DFT results

| Crystal | Symmetry | System | Theory | Remark | Result |
|---|---|---|---|---|---|
| Ru2V5Ta5 | Pmmm | SL with (m, n) = (1, 1) | PET-MAD-S 1.6 (machine-learned potential) | - | formation energy -0.16 eV/atom |
| V2SiGeO4 | R-3m | 1 + 1 superlattice | BEEF-vdW | - | density of states within about 0.4 eV of the Fermi level 0.617 states/eV per atom |
| BeMgCa2Sb2H2 | P3m1 | SL with (m, n) = (2, 2) | PET-MAD-S 1.6 (machine-learned potential) | - | volume 19.8 Å³/atom |
| Al2MgSe2S2 | P-4 | SL with (m, n) = (2, 2) | PET-OMAD-S (machine-learned potential) | - | shear modulus (Hill average) 19.80 GPa; Young's modulus (Hill average) 50.45 GPa; Poisson's ratio (Hill average) 0.274; longitudinal speed of sound in a polycrystal 4.552 km/s; transverse speed of sound in a polycrystal 2.539 km/s; elastic Debye temperature 295.1 K |
| In2Ru | P4/mmm | - | v2-sregTM | - | density of states within about 0.4 eV of the Fermi level 0.494 states/eV per atom |
| ZrNbMo2Ge2 | Pmn21 | - | TASK | - | density of states within about 0.4 eV of the Fermi level 0.548 states/eV per atom |
| InHf2Mg | P4/mmm | - | r2SCAN+SOC | - | density of states within about 0.4 eV of the Fermi level 0.769 states/eV per atom |
| Co2TiAsP | P3m1 | SL with (m, n) = (1, 1) | r2SCAN | doubtful: the average over energy may be far from the value at the Fermi level itself, and can even change the other way | density of states within about 0.4 eV of the Fermi level 0.745 states/eV per atom |